[r2SCAN] amorphous Ti0.50Si0.50 contact on Si (sample 3) with Sb in place of the Si atom at site 4 in the film (adjacent to 7 Ti and 3 Si): dopant-induced volume change = 8.54 Å³, residual energy after dopant removal = 0.00060 eV, absolute value of the volume change that persists after the dopant is removed = 0.19 Å³